{"formula": "Y4ZnC2Bi", "sg": "P-6m2", "xc": "PBEsol", "average DOS within approximately ±0.4 eV of the Fermi level [states/eV per atom]": 0.614}
{"formula": "MgRh2Ni", "sg": "I-4m2", "xc": "HISS", "average DOS within approximately ±0.4 eV of the Fermi level [states/eV per atom]": 0.465}
{"formula": "HfNb2N3", "sg": "P-6m2", "case": "C substituting for N (site 1 of 3), 1 in 24", "xc": "HSE06", "average DOS within approximately ±0.4 eV of the Fermi level [states/eV per atom]": 0.218}
{"formula": "TaWSi", "sg": "Pnma", "xc": "r2SCAN+SOC", "average DOS within approximately ±0.4 eV of the Fermi level [states/eV per atom]": 0.558}
{"formula": "Zr2Ti3VC6", "sg": "P4/mmm", "xc": "r2SCAN", "average DOS within approximately ±0.4 eV of the Fermi level [states/eV per atom]": 0.262}
{"formula": "Fe3Co4NiB4", "sg": "Cmm2", "case": "neutral Ni-on-Co antisite (next to 4 B, 3 Co, 5 Fe and 3 Ni), 36-atom cell", "xc": "r2SCAN+rVV10", "average DOS within approximately ±0.4 eV of the Fermi level [states/eV per atom]": 0.547, "degree of spin polarisation around E_F [%]": -53.22, "total magnetization of the cell [μ_B]": 37.2, "max. atomic spin moment m_s [μ_B]": 2.577}
{"formula": "Pd5AuIn4", "sg": "P4/mmm", "case": "neutral Pd-on-Au antisite, 40-atom cell", "xc": "PBEsol", "average DOS within approximately ±0.4 eV of the Fermi level [states/eV per atom]": 0.346}
{"formula": "Ba2IrCu", "sg": "R3m", "case": "neutral Cu-on-Ir antisite, 28-atom cell", "xc": "r2SCAN", "average DOS within approximately ±0.4 eV of the Fermi level [states/eV per atom]": 0.644}
{"formula": "Nb6CP2", "sg": "C2/m", "case": "neutral Nb-site vacancy (15-fold site), 27-atom cell", "xc": "r2SCAN", "average DOS within approximately ±0.4 eV of the Fermi level [states/eV per atom]": 0.418}
{"formula": "Nb2MnSi2", "sg": "P4/mbm", "case": "substitutional Al impurity at the Si site, 1 in 12", "xc": "r2SCAN", "remark": "not the ground state", "average DOS within approximately ±0.4 eV of the Fermi level [states/eV per atom]": 0.393, "degree of spin polarisation around E_F [%]": 30.76, "total magnetization of the cell [μ_B]": 17.74, "max. atomic spin moment m_s [μ_B]": 3.483}
{"formula": "Ni4CuIn", "sg": "F-43m", "case": "neutral In-on-Ni antisite, 24-atom cell", "xc": "LDA", "remark": "not the ground state; doubtful", "average DOS within approximately ±0.4 eV of the Fermi level [states/eV per atom]": 0.961}
{"formula": "Y8As3Te4S", "sg": "R-3m", "case": "substitutional Cl impurity at the Te site (site 2 of 2), 25% Cl", "xc": "r2SCAN", "average DOS within approximately ±0.4 eV of the Fermi level [states/eV per atom]": 0.381}